Compound  System  Functional  Remark  Result
α-AlF3(11-20)  ligand transfer F* + B(CH3)3 → CH3* + BF(CH3)2, which hands CH3 to a top Al atom (originally bonded to 5 F), 1.39 nm² cell  ωB97M-V//r2SCAN+rVV10  not checked against measurements  E(most strongly bound state found) − E(separated reactants) -1.01 eV; reaction energy from the strongest-bound state located to the separated products 1.18 eV
fluorinated (010)-oriented beta-phase Ga₂O₃, fluorine areal density 11.6×10¹⁴ cm⁻²  ligand transfer F* + CH3COCl → Cl* + CH3COF, which hands Cl to a top Ga atom (originally bonded to 3 F and 2 O), 1.37 nm² cell  rev-vdW-DF2//r2SCAN+rVV10  not checked against measurements; the surface is metastable, as it has a lower form  E(most strongly bound state found) − E(separated reactants) -1.30 eV
HfF₄(100) with a single HfF₄ unit added  ligand transfer F* + BCl3 → Cl* + BFCl2, which hands Cl to the added Hf atom (originally bonded to 6 F), 1.52 nm² cell  rev-vdW-DF2//r2SCAN+rVV10  not checked against measurements  E(most strongly bound state found) − E(separated reactants) -0.86 eV; reaction energy from the strongest-bound state located to the separated products 0.59 eV
GaF₃(011̄2) with a single GaF₃ unit added  ligand transfer F* + Hhfac → hfac* + HF, which hands hfac to the added Ga atom (originally bonded to 6 F), 2.01 nm² cell  ωB97M-V//r2SCAN+rVV10  not checked against measurements  E(most strongly bound state found) − E(separated reactants) -1.75 eV
rutile-structured SnO₂(110) after surface fluorination to 9.3 F/nm²  ligand transfer F* + TiCl4 → Cl* + TiFCl3, which hands Cl to a top Sn atom (originally bonded to 5 O and 1 F), 1.29 nm² cell  HSE06-D3(BJ)//r2SCAN+rVV10  not checked against measurements; its electronic state is in doubt; sensitive to the slab's thickness  E(most strongly bound state found) − E(separated reactants) -1.24 eV; reaction energy from the strongest-bound state located to the separated products 0.72 eV
β-ZrF4(100)  ligand transfer F* + HBr → Br* + HF, which hands Br to a top Zr atom (originally bonded to 6 F), 1.54 nm² cell  ωB97M-V//r2SCAN+rVV10  not checked against measurements  E(most strongly bound state found) − E(separated reactants) -0.59 eV; reaction energy from the strongest-bound state located to the separated products 0.87 eV
InF3(01-12)  ligand transfer F* + GaCl3 → Cl* + GaFCl2, which hands Cl to a top In atom (originally bonded to 6 F), 1.17 nm² cell  ωB97M-V//r2SCAN+rVV10  not checked against measurements  E(most strongly bound state found) − E(separated reactants) -2.14 eV; reaction energy from the strongest-bound state located to the separated products 2.17 eV
AlN(0001), with three F for every four top Al atoms  ligand transfer F* + BCl3 → Cl* + BFCl2, which hands Cl to a top Al atom (originally bonded to 3 N and 3 F), 1.33 nm² cell  rev-vdW-DF2//r2SCAN+rVV10  not checked against measurements; the polar slab has an unscreened field  E(most strongly bound state found) − E(separated reactants) -2.30 eV; reaction energy from the strongest-bound state located to the separated products 1.81 eV
ZnF₂ (110) surface  ligand transfer F* + BBr3 → Br* + BFBr2, which hands Br to a top Zn atom (originally bonded to 5 F), 1.65 nm² cell  ωB97M-V//r2SCAN+rVV10  not checked against measurements  E(most strongly bound state found) − E(separated reactants) -2.13 eV
fluorinated α-Al₂O₃ (0001) surface with an F coverage of 10.2 nm⁻²  ligand transfer F* + B(CH3)3 → CH3* + BF(CH3)2, which hands CH3 to a top Al atom (originally bonded to 2 O and 2 F), 1.37 nm² cell  HSE06-D3(BJ)//r2SCAN+rVV10  not checked against measurements; the starting site has a lower form  E(most strongly bound state found) − E(separated reactants) -0.78 eV; reaction energy from the strongest-bound state located to the separated products 0.80 eV
LaF₃ (0001) surface  ligand transfer F* + SiHCl3 → Cl* + SiHFCl2, which hands Cl to a top La atom (originally bonded to 9 F), 1.33 nm² cell  ωB97M-V//r2SCAN+rVV10  not checked against measurements  E(most strongly bound state found) − E(separated reactants) -1.45 eV
YF₃ (010) surface  ligand transfer F* + Sn(acac)2 → acac* + SnF(acac), which hands acac to a top Y atom (originally bonded to 8 F), 1.66 nm² cell  rev-vdW-DF2//r2SCAN+rVV10  not checked against measurements  E(most strongly bound state found) − E(separated reactants) -1.46 eV; reaction energy from the strongest-bound state located to the separated products 1.26 eV